DFT results

formula & symmetry & case & functional & result & measured \\
\hline
ZnLa$_3$SrLiSb$_2$O$_{12}$ & P2$_1$, no. 4 & - & DFT (r2SCAN) & K$_0$ 121 GPa & - \\
KTiO$_4$H$_3$ & R-3c, no. 167 & (01-18) facet & DFT (r2SCAN) & γ$_{surf}$ 0.29 J/m2 & - \\
AlAuF$_8$ & P2$_1$, no. 4 & - & r²SCAN+rVV10 & calculated density 5.03 g cm⁻³; ΔE vs. competing phases 10 meV per atom; cohesive energy 3.60 eV/atom & - \\
VIn$_2$CuSe$_4$ & C2, no. 5 & - & DD-r²SCANH with spin-orbit coupling & theoretical band gap 0.73 eV & - \\
Ir3Ga & P63/mmc & (11-20) surface & DFT (r2SCAN) & WF 4.89 eV & - \\
Ti$_2$Mg$_2$N & P-3m1, no. 164 & (0001) facet & DFT (r2SCAN) & WF 4.23 eV & - \\
La3Fe2Sb6 & P21/m & - & DFT (r2SCAN) & maximum on-site magnetic moment 2.84 μ_B; net magnetization 0.00 T; magnitude of the spin polarization at the Fermi level 0.00 %; E(lowest non-FM order) − E(FM) -141 meV per magnetic atom & - \\
Al$_4$GaNa$_8$HSi$_6$BO$_{26}$F & P1, no. 1 & (10-1) facet & DFT (r2SCAN) & γ$_{surf}$ 1.13 J/m2 & - \\
TcRe$_3$C$_2$ & P-6m2, no. 187 & - & DFT (r2SCAN) & modulus of elasticity in shear 247 GPa; elastic modulus 616 GPa & - \\
Zr$_{11}$C$_{10}$O$_2$ & P-3m1, no. 164 & (0001) facet & DFT (r2SCAN) & WF 5.14 eV & - \\
Tl8W3O13 & P2 & - & DFT (r2SCAN) & theoretical band gap 2.28 eV & - \\
UHf3C4 & Cmmm & (100) surface & DFT (r2SCAN) & γ$_{surf}$ 1.76 J/m2 & - \\
CoFeSi$_2$ & P2$_1$, no. 4 & - & DFT (r2SCAN) & maximum on-site magnetic moment 0.74 μ_B; net magnetization 0.28 T; magnitude of the spin polarization at the Fermi level 43 %; E(lowest non-FM order) − E(FM) 24 meV per magnetic atom & - \\
Th$_{13}$O$_{14}$Te$_{12}$ & I4/mmm, no. 139 & - & hybrid DFT (HSE06) & theoretical E$_g$^dir 0.91 eV & - \\
Cs6Ag3MnTa2Te12 & Fddd & - & r²SCAN+rVV10 & modulus of elasticity in shear 5 GPa; elastic modulus 13 GPa & - \\
Ca3Al2O6 & I4/mmm & - & DFT (r2SCAN) & formation energy per atom -3.25 eV/atom & Ca3Al2O6 (amorphous): formation enthalpy = -848 kcal/mol (298 K, glass) \\